Simulation summary

crystal, symmetry, theory, result
tetragonal Y2RuCu3Ga4, "P-4m2, No. 115", r2SCAN, σ_abs/V for a small spherical nanoparticle in water at λ = 400–700 nm 21 μm²/μm³; σ_abs/V for a small spherical nanoparticle in water at λ = 700–1350 nm 4.7 μm²/μm³
orthorhombic AgPdPtO4, "Imma, No. 74", r2SCAN, valence-band separation Ev1 − Ev2 within the VBM spin channel 0.00 eV